According to HSE, Li2MgZnF6 (R3) has a computed bandgap of 8.37 eV. According to HSE, hexagonal Ba3AuIn3Ge2 (#189) has a computed bandgap of 0.00 eV. At the r2SCAN+rVV10 level, LaCu2Sb2O4S2 (I4/mmm) shows a computed bandgap of 0.00 eV. At the HSE level, Rb2Tl4O7 (P-31m) shows a computed bandgap of 1.15 eV. According to HSE, ZnSe (Fm-3m) has a computed bandgap of 0.00 eV. In experiments on ZnSe (F-43m), the band gap is 2.7 eV (p-type). At the r²SCAN level, tetragonal Y2TiMnSi2 (#115) shows a computed bandgap of 0.00 eV. At the r2SCAN+rVV10 level, hexagonal PrTbH2Br4 (#187) (remark: 4f levels left out) shows a computed bandgap of 3.87 eV. At the HSE level, monoclinic Rb2ScNpTe4 (#10) shows a computed bandgap of 1.40 eV. At the r²SCAN level, Fe2Co (Cmcm) shows a computed bandgap of 0.00 eV. According to HSE, trigonal Rb2Pb2AsP (#156) has a computed bandgap of 0.76 eV. At the HSE level, trigonal Y3Bi2P (#164) shows a computed bandgap of 0.00 eV. According to r2SCAN+rVV10, cubic Cs2LiSbBr6 (#225) has a computed bandgap of 2.60 eV. At the HSE level, trigonal Rb3NaCd2F9 (#164) shows a computed bandgap of 0.00 eV. At the HSE level, monoclinic C12H12B2N4 (#14) shows a computed bandgap of 4.00 eV. According to HSE, RbKCrO4 (P21/m) has a computed bandgap of 4.60 eV. At the HSE level, rhombohedral CuSiAsS (#160) shows a computed bandgap of 1.00 eV.